DFT results

We ran MACE-MPA-0 (machine-learned potential) on TaNbCrRu (space group P4mm) and found that its ΔE_f is -0.23 eV atom⁻¹.